Simulation summary

| Formula | Space group | System | Theory | Remark | Result |
|---|---|---|---|---|---|
| SnGe | F-43m | - | optB88-vdW | doubtful | density of states within about 0.2 eV of the Fermi energy 0.073 states/eV per atom |
| CdZn9 | Amm2 | -1.5% biaxial strain in the (001) plane | r2SCAN | doubtful: the k-mesh, or the interpolation on it, may be too coarse | density of states within about 0.2 eV of the Fermi energy 0.203 states/eV per atom |
| PdPtTi2Si4 | Pm | -2% strain applied along the [010] axis | PBE | - | density of states within about 0.2 eV of the Fermi energy 0.436 states/eV per atom; E(ε) − E(0) 1.178 meV/atom; axial stress under uniaxial loading (tensile positive) -1.186 GPa |
| BiSbS4 | P-6m2 | - | PBE+D3(BJ) | - | density of states within about 0.2 eV of the Fermi energy 0.596 states/eV per atom |
| WTiGe | P-62m | - | PBE | - | density of states within about 0.2 eV of the Fermi energy 0.881 states/eV per atom |
| PtGe3Se3Te | P4/mmm | +2% strain applied along the [110] axis | PBEsol | doubtful | density of states within about 0.2 eV of the Fermi energy 0.251 states/eV per atom |
| MoCrN2 | P3m1 | - | PBEsol | - | density of states within about 0.2 eV of the Fermi energy 0.597 states/eV per atom; spin polarization near EF 40.14 % |
| NiPt2IrSi4 | Pm | - | PBE | - | density of states within about 0.2 eV of the Fermi energy 0.252 states/eV per atom |